rev-vdW-DF2 run on I(ads) on Mo3Si(110) (Si termination, Mo precoverage 17.7 nm⁻²), 1.35 nm² surface supercell finished: shortest adsorbate-to-substrate I–Mo bond distance = 2.79 Å
harmonic transition-state theory on optB88-vdW//rev-vdW-DF2 run on *CHCHCHC → *CCHCHC + *H on the Al/Ru-terminated RuAl(110) facet (remark: the same calculation in rev-vdW-DF2 missed its lab check on barriers) finished: log10 of the forward rate constant in s⁻¹ at 200 °C = 11.4, log10 of the forward rate constant in s⁻¹ at 300 °C = 11.7, log10 of the forward rate constant in s⁻¹ at 400 °C = 11.9, log10 kb (s⁻¹ per site, unit coverages) at 300 °C = 8.0
binary-encounter-Bethe (BEB) theory on G0W0 levels//ωB97X-D3(BJ) run on gaseous NiF3, name: nickel trifluoride (remark: not checked against measurements) finished: total electron ionization cross section at 200 eV = 6.40 Å², total electron ionization cross section at 500 eV = 4.50 Å², total electron ionization cross section at 1000 eV = 2.96 Å²
LAK on r2SCAN geometries run on amorphous Ga-Zn oxide (Ga:Zn = 1:2), Zn atom (bonded to 3 O and 1 H; to 4 O without the defect; 1.75 Å from the defect) at interstitial H (charge -1; as H on metal; nearest metals Zn at 1.6 Å, Zn at 1.8 Å, Ga at 3.2 Å, Ga at 3.4 Å and Zn at 3.5 Å) (remark: such values missed their lab check; a learned potential made the glass; usually not the lowest form at this charge; includes a lasting rearrangement of the glass) finished: ⁶⁷Zn quadrupole coupling constant (C_Q) = 45.2 MHz
r2SCAN with semicore states run on amorphous ternary oxide containing gallium and zinc in a mole ratio of 2 to 1, O atom (bonded to 3 Ga at 1.86 to 1.95 Å) (the lower in coupling of 2 such), defect-free, melt-quenched sample 5 (remark: such values missed their lab check; a learned potential made the glass) finished: ¹⁷O QCC (C_Q) = 4.86 MHz
r2SCAN+rVV10 with HSE06 band edges run on ordered AlSb0.5As0.5 (P-4m2), point defect I_Sb, atomically ordered alloy (remark: a charge may not be stable) finished: zero-phonon line (ZPL) for hole capture at q = +1 = 1.12 eV, Franck–Condon shift for hole capture at charge +1 = 0.46 eV, average vibrational quantum for hole capture by a center of charge +1 = 22 meV, HR factor S, lower limit (h⁺ capture, charge state +1) = 20.9, classical activation energy for non-radiative capture of a hole by the defect with charge +1 = 0.23 eV, FWHM at 300 K of the luminescence from hole capture by a centre of charge +1 = 0.37 eV
r2SCAN+rVV10 run on a-InGaZnO4 (6.9 OH/nm²), band of the rock of CH3 bonded to Sn (the higher in wavenumber of 2 such; 3 modes per cell) at the reacting site before the step O-SnMe3* + H2O → O-SnMe2(OH)* + CH4 (earlier: SnMe4 binds at O-H and loses Me as CH4), 1.2 nm² supercell (remark: such values missed their lab check in r2SCAN+rVV10; one small patch, and a learned potential made the glass) finished: intensity-weighted mean harmonic frequency = 794 1/cm, harmonic wavenumber with deuterium substituted for hydrogen = 605 1/cm
ωB97X-D3(BJ) run on gaseous Zr(vinyl)(NMe2)3⁺, doublet, rearranged, cation of: tris(dimethylamido)(vinyl)zirconium finished: distance between the closest pair of zirconium and carbon atoms = 2.178 Å, distance between the closest pair of zirconium and nitrogen atoms = 1.997 Å
DFT-r2SCAN run on polar o-ZrO2 with 6.25% of the cations replaced by Er and 1.56% of the O sites left vacant as compensation, lattice-matched to the polar phase's (111) plane under -2% biaxial strain, own minimum-energy orientation, cation disorder from a single Zr30Er2O63 SQS (remark: not checked against measurements) finished: shortest pseudocubic lattice parameter = 5.063 Å, middle pseudocubic lattice parameter = 5.095 Å, maximum pseudocubic lattice parameter = 5.245 Å
r2SCAN+rVV10//rev-vdW-DF2 run on Al(CH3CH(CH2)CH3)2I adsorbed on Al/Cu-terminated θ-CuAl2(101) (remark: the same calculation in rev-vdW-DF2 missed its lab check on binding energies; some starts fell apart, so it may be short-lived) finished: ΔG_ads (harmonic approximation, 200 °C, 10 Pa) = -0.27 eV, ΔG_ads (harmonic approximation, 300 °C, 10 Pa) = 0.02 eV, ΔG_ads (harmonic approximation, 400 °C, 10 Pa) = 0.31 eV
B3LYP-D4/C-PCM with no outer waters run on neutral complex [Sn(H2PO4)2(OH)2(H2O)2] in water, octahedral, singlet, ligand bound by 2 phosphoryl O, protonated at phosphoryl O ×4; ligand, in any protonation state: phosphate finished: largest harmonic vibrational wave number ν̃ = 3781 1/cm
r2SCAN+rVV10 run on P42/nmc-phase Hf0.5Zr0.5O2 whose cation sites are 3.12% Zn and whose O sites are 1.56% vacant, the vacancies compensating the dopant, lattice-matched to the polar phase's (001) plane under -2% biaxial strain, own minimum-energy orientation, cation disorder from a single Zr16Hf15ZnO63 SQS (remark: not checked against measurements) finished: calculated energy band gap (counting any defect levels) = 4.5 eV
r2SCAN+rVV10 run on clean Si(001)-2×1, band of the Ge-H stretch of GeH2 bonded to C and Si (the higher in wavenumber of 2 such; one mode per cell) at the reacting site after the step GeH3CH3(g) → GeH2CH3* + H* (at the two atoms of one dimer (bare Si and bare Si)), 2.4 nm² cell (remark: not checked against measurements; the product may have lower forms) finished: infrared intensity I⊥ (per cell, field perpendicular to the surface plane) = 32 km/mol
r2SCAN+rVV10 run on α-PbO2-type TiO2 with 4 Sb for Ti and 1 Ti vacancy in 12 formula units, minimum-energy configuration among those examined, symmetry P1, at zero applied stress (remark: not checked against measurements; the α-PbO2-type cell's phonons weren't tested) finished: shortest lattice parameter = 4.590 Å, middle value of the three lattice constants = 4.956 Å, largest unit cell length = 5.590 Å, cell volume per formula unit = 31.79 Å³, Δr_max from ideal atomic positions = 0.22 Å
PBEsol on r2SCAN geometries run on AlCTa2 (P63/mmc), Li diffusing by the vacancy mechanism, on the Al sublattice, in a pair with one Al vacancy (remark: the same calculation in r2SCAN missed its lab check) finished: Ea for diffusion at constant cv = 0.95 eV
HSE06-D3(BJ)//r2SCAN+rVV10 run on Ge(110), with one F on each top Ge atom, etch step (*Ge)GeF3 + H2O(g) → *GeH + GeF3(OH)(g) (H2O breaking the last Ge-Ge back bond; once the site has reacted with 2 F2), 1.36 nm² cell (remark: r2SCAN+rVV10 missed its lab check on barriers; a higher saddle may lie on the way; may include the relief of strain in an etched pit; other bonds change too; the saddle covers only a later part of the step; the saddle covers only part of the step) finished: backward activation energy Ea,b (adsorbed products as reference) = 1.05 eV
harmonic transition-state theory on RPBE//rev-vdW-DF2 run on splitting of H2O2* into 2 OH* on the molybdenum (110) facet bearing an acetylacetonate (acac) adlayer of 2.3 ligands per nm², 1.75 nm² cell, acac: acetylacetonate (remark: the layer rearranges into a lower form than its reference; the layer has a lower arrangement that the search missed; no saddle, as the path falls straight to the products; may be too fast, as any rise to the separated fragments isn't counted; a reactant or product has no intact minimum) finished: log10 kb (s⁻¹ per site, unit coverages) at 300 °C = -26.3
rev-vdW-DF2 run on bare tetragonal SrTiO3(001), TiO2-ended, ordered monolayer of the carboxylic acid C9H18O2 (R-COOH → RCOO* + H*, R = octyl, H* on a surface anion), surface density 4.95 molecules per nm², 3 in each cell (remark: not checked against measurements) finished: ΔE_rxn per molecule (vs uncoated surface + gas, negative if favourable) = -2.33 eV, areal reaction energy ΔE/A (uncoated surface and gas as reference, ΔE < 0 favorable) = -11.6 eV/nm²
r2SCAN-D4//rev-vdW-DF2 run on solid Mn(C17H29)(C13H23) (C17H29 has SMILES CC(C)(C)c1cc(C(C)(C)C)[c-](C(C)(C)C)c1, C13H23 has SMILES C=C(C=C([CH2-])C(C)(C)C)C(C)(C)C), molecular crystal, space group P21/c, 4 formula units per primitive cell (remark: the same calculation in rev-vdW-DF2 missed its lab check on differences between like compounds) finished: static-lattice sublimation energy = 133.3 kJ mol⁻¹, enthalpy of sublimation at 298 K, estimated as the static sublimation energy minus 2RT = 128.3 kJ mol⁻¹, D4 dispersion correction to the static sublimation energy = 102.7 kJ mol⁻¹
HSE06 on r2SCAN+rVV10 geometries run on TiO2/SnO2 superlattice (anatase structure, (100) orientation), 2 and 1 cation planes in turn, stress-free, space group Imma (remark: not checked against measurements) finished: calculated energy band gap = 4.1 eV
HSE06 on r2SCAN geometries run on GaSb (F-43m), Ga-site B in the core of the 30° Ga-core Shockley partial, Burgers vector 1/6⟨112⟩, line along ⟨110⟩, glide plane (111), core structure: glide set, with its core atoms paired along the line, one defect per 17.3 Å of line (remark: not checked against measurements; an electronic state is unsure) finished: ground-state charge of the core-segregated defect with EF at the middle of the band gap = 0.00 e, thermodynamically stable defect charge state in bulk, midgap Fermi level = 0.00 e
B3LYP-D4/C-PCM run on second transition state in the aqueous oxidation of the Ge-Ge bond of GeH(OH)2-GeH3 (a cluster model of germanium) by H2O2 with NH3, 3 further explicit waters, etchant at 1 mol/L, its parts already together, multistep oxidation; at this point: Ge-O forms, Ge-Ge breaks, O-O breaks and H transfer finished: length of the Ge–Ge bond to the leaving group = 2.613 Å, imag. freq. (abs. value) = 495 1/cm
RPBE on r2SCAN geometries run on Ru2Al3 (I4/mmm), Nb on Ru's site, rich limits set by the pure elements or spontaneous vacancies, ignoring other compounds (remark: not checked against measurements) finished: solution energy of Nb under Ru-rich conditions, relative to bulk Nb = 1.66 eV, solution energy of Nb under Al-rich conditions, relative to bulk Nb = -0.02 eV
HSE06 (relaxed in HSE06) run on molecule of O2 occupying an interstice in an amorphous oxide of In and Zn in the atomic ratio 2:1 (remark: a learned potential made the glass; not checked against measurements, and a related check on crystals missed) finished: spread (standard deviation) of the effective U across sites neighbouring voids = 0.41 eV